First-principles data

According to ωB97M-V/SMD//B3LYP-D4, aqueous GeF3-NH2 (before any attack on the bond shown by the dash) has a Wiberg bond index of the Ge–N bond to the leaving group of 0.96, an IAO charge on the central Ge atom of 1.94 e, a q_IAO(leaving N) of -0.97 e, a highest occupied MO energy of -11.153 eV and a LUMO energy (may be a diffuse state) of 0.429 eV.